{"formula": "Mg2Cs3Cl7", "sg": "No. 139", "xc": "r²SCAN, of the electrons alone, at long wavelengths", "RI": 1.652, "birefringence magnitude": 0.011}
{"formula": "ZnCu2SiSe2S2", "sg": "No. 5", "case": "Mo_Cu", "xc": "the study of a defect (r²SCAN, along one configuration coordinate)", "FWHM of the defect emission band at 300 K [eV]": 0.30, "HR factor of the defect": 10.4}